DFT results

r2SCAN + spin-orbit coupling gives CaLaAgS3 (space group Pnma) a spin-orbit-induced spin splitting in the valence band of 0.00 meV, a valence-band spin-splitting strength αv of 0.00 eV Å, a spin splitting of the conduction band of 0.00 meV and a conduction-band spin-splitting coefficient α of 0.00 eV Å.